Li2ZnSiO4 (C2/m, No. 12) by GAM -> volume 9.0 Å³/atom
Ag-Au-In-Ga compound Ag10Au2In3Ga (Pmmm, No. 47) by MACE-MPA-0 (machine-learned potential) -> volume 18.6 Å³/atom
Sr2Sc2O5 (P4/mmm) by rigid-ion Morse (force field) -> volume 14.8 Å³/atom
LiAgCrO4 (lithium silver chromium oxide) (I-4, No. 82), +1.2% axial strain in the [001] direction by DFT-LDA -> volume 13.6 Å³/atom
Nb4Pd4Si3Ge (Pm) by r2SCAN meta-GGA -> volume 15.3 Å³/atom
Cs3RbBr4 (cesium rubidium bromide) (Im-3m, No. 229) by rev-vdW-DF2 -> volume 38.6 Å³/atom
Sr2Pt4SnGeSi2 (P-4m2, No. 115) by r2SCAN meta-GGA -> volume 19.8 Å³/atom
Mo-Cd compound MoCd12 (Im-3, No. 204) by r2SCAN meta-GGA -> volume 21.6 Å³/atom